{"compound": "ordered SrHf0.5Ti0.5O3(100)", "space_group": "#87", "system": "11.2 Å thick", "method": "PBEsol", "average nearest-neighbor distance ⟨dNN⟩ [Å]": 2.041, "distance between the top and bottom atomic planes of the slab [Å]": 10.38, "smallest interatomic separation [Å]": 1.760}
{"compound": "YScInN3(11-20)", "space_group": "#156", "system": "5.0 Å thick", "method": "PBE", "average nearest-neighbor distance ⟨dNN⟩ [Å]": 2.142, "distance between the top and bottom atomic planes of the slab [Å]": 3.446, "smallest interatomic separation [Å]": 2.028}
{"compound": "IrNiGeSi(010)", "space_group": "#26", "system": "17.8 Å thick", "method": "PBEsol", "average nearest-neighbor distance ⟨dNN⟩ [Å]": 2.344, "distance between the top and bottom atomic planes of the slab [Å]": 16.62, "smallest interatomic separation [Å]": 2.282}
{"compound": "PbCdI4", "space_group": "#10", "system": "sheet, 1 layer thick", "method": "PBE+D3(BJ)", "average nearest-neighbor distance ⟨dNN⟩ [Å]": 3.063, "geometric thickness (center to center of the outermost atoms) [Å]": 3.719, "lattice parameter a [Å]": 4.362, "lattice parameter b [Å]": 7.726}
{"compound": "chalcopyrite zinc germanium diphosphide(110)", "space_group": "#122", "system": "7.8 Å thick", "method": "PBE", "average nearest-neighbor distance ⟨dNN⟩ [Å]": 2.320, "distance between the top and bottom atomic planes of the slab [Å]": 6.505, "smallest interatomic separation [Å]": 2.243}
{"compound": "Ti3Nb3Bi2(10-10)", "space_group": "#155", "system": "10.8 Å thick", "method": "PBEsol", "average nearest-neighbor distance ⟨dNN⟩ [Å]": 2.692, "distance between the top and bottom atomic planes of the slab [Å]": 9.132, "smallest interatomic separation [Å]": 2.568}
{"compound": "ordered Sc0.5In0.5N", "system": "(010) film, ~8 Å thick ({110} of the parent cubic lattice), outermost Sc replaced by Ga", "method": "PBEsol", "average nearest-neighbor distance ⟨dNN⟩ [Å]": 2.151, "geometric thickness (center to center of the outermost atoms) [Å]": 6.535, "substituent–host nearest-neighbor distance in the film [Å]": 2.033}
{"compound": "Ti4CN(100)", "space_group": "#119", "system": "8.3 Å thick", "method": "PBEsol", "average nearest-neighbor distance ⟨dNN⟩ [Å]": 2.035, "distance between the top and bottom atomic planes of the slab [Å]": 6.475, "smallest interatomic separation [Å]": 1.995}
{"compound": "ordered NbAs0.5P0.5(010)", "space_group": "#44", "system": "6.8 Å thick", "method": "PBEsol", "average nearest-neighbor distance ⟨dNN⟩ [Å]": 2.494, "distance between the top and bottom atomic planes of the slab [Å]": 5.548, "smallest interatomic separation [Å]": 2.451}
{"compound": "titanium diantimonide (TiSb2)", "space_group": "#140", "system": "(101) facet, 4.3 Å thick", "method": "PBEsol", "average nearest-neighbor distance ⟨dNN⟩ [Å]": 2.770, "distance between the top and bottom atomic planes of the slab [Å]": 3.362, "smallest interatomic separation [Å]": 2.761}
{"compound": "HfPtSi2(010)", "space_group": "#26", "system": "6.8 Å thick", "method": "PBE", "average nearest-neighbor distance ⟨dNN⟩ [Å]": 2.521, "distance between the top and bottom atomic planes of the slab [Å]": 5.825, "smallest interatomic separation [Å]": 2.483}
{"compound": "WGeSi(110)", "space_group": "#107", "system": "4.6 Å thick", "method": "PBEsol", "average nearest-neighbor distance ⟨dNN⟩ [Å]": 2.539, "distance between the top and bottom atomic planes of the slab [Å]": 2.883, "smallest interatomic separation [Å]": 2.490}
{"compound": "rutile germanium oxide(100)", "system": "6.6 Å thick", "method": "PBEsol", "average nearest-neighbor distance ⟨dNN⟩ [Å]": 1.847, "distance between the top and bottom atomic planes of the slab [Å]": 6.353, "smallest interatomic separation [Å]": 1.822}
{"compound": "aluminium monoxycarbide (Al2CO)", "space_group": "#187", "system": "(11-20) facet, 8.6 Å thick", "method": "PBEsol", "average nearest-neighbor distance ⟨dNN⟩ [Å]": 1.935, "distance between the top and bottom atomic planes of the slab [Å]": 7.161, "smallest interatomic separation [Å]": 1.886}
{"compound": "TaAsP(100)", "space_group": "#12", "system": "11.9 Å thick", "method": "PBEsol", "average nearest-neighbor distance ⟨dNN⟩ [Å]": 2.544, "distance between the top and bottom atomic planes of the slab [Å]": 10.25, "smallest interatomic separation [Å]": 2.428}
{"compound": "RhCo(11-20)", "space_group": "#187", "system": "6.6 Å thick", "method": "PBE", "average nearest-neighbor distance ⟨dNN⟩ [Å]": 2.484, "distance between the top and bottom atomic planes of the slab [Å]": 5.292, "smallest interatomic separation [Å]": 2.402}
{"compound": "ordered KCl0.5Br0.5(110)", "space_group": "#123", "system": "6.6 Å thick", "method": "PBE", "average nearest-neighbor distance ⟨dNN⟩ [Å]": 3.196, "distance between the top and bottom atomic planes of the slab [Å]": 3.486, "smallest interatomic separation [Å]": 3.112}
{"compound": "ordered CoGa0.5Al0.5(110)", "space_group": "#123", "system": "10.1 Å thick", "method": "PBE", "average nearest-neighbor distance ⟨dNN⟩ [Å]": 2.453, "distance between the top and bottom atomic planes of the slab [Å]": 8.629, "smallest interatomic separation [Å]": 2.401}
{"compound": "ordered HgS0.5Se0.25Te0.25(010)", "space_group": "#8", "system": "10.8 Å thick", "method": "PBEsol", "average nearest-neighbor distance ⟨dNN⟩ [Å]": 2.556, "distance between the top and bottom atomic planes of the slab [Å]": 9.533, "smallest interatomic separation [Å]": 2.447}
{"compound": "Bi4Sb2STe8", "space_group": "#12", "system": "sheet, 2 ML", "method": "r²SCAN+rVV10", "average nearest-neighbor distance ⟨dNN⟩ [Å]": 3.022, "geometric thickness (center to center of the outermost atoms) [Å]": 17.88, "mean layer spacing [Å]": 10.41}
{"compound": "NiCoB2(001)", "space_group": "#11", "system": "5.3 Å thick", "method": "r²SCAN", "average nearest-neighbor distance ⟨dNN⟩ [Å]": 1.887, "distance between the top and bottom atomic planes of the slab [Å]": 4.131, "smallest interatomic separation [Å]": 1.784}
{"compound": "rock-salt caesium chloride(110)", "system": "17.5 Å thick", "method": "PBE", "average nearest-neighbor distance ⟨dNN⟩ [Å]": 3.459, "distance between the top and bottom atomic planes of the slab [Å]": 14.80, "smallest interatomic separation [Å]": 3.407}
{"compound": "hcp elemental ruthenium(10-10)", "space_group": "#194", "system": "4.7 Å thick", "method": "PBEsol", "average nearest-neighbor distance ⟨dNN⟩ [Å]": 2.565, "distance between the top and bottom atomic planes of the slab [Å]": 2.818, "smallest interatomic separation [Å]": 2.565}
{"compound": "Ru3Ir", "space_group": "Imm2", "system": "(100) surface, 4.0 Å film", "method": "PBEsol", "average nearest-neighbor distance ⟨dNN⟩ [Å]": 2.460, "distance between the top and bottom atomic planes of the slab [Å]": 2.525, "smallest interatomic separation [Å]": 2.419}